First-principles data

Crystal  Symmetry  Theory  Theoretical lowest direct G₀W₀ quasiparticle gap including SOC [eV]  Theoretical G0W0+SOC direct–fundamental gap difference [eV]
Na3AlF6  P21/c  G₀W₀@r2SCAN  12.83  0.08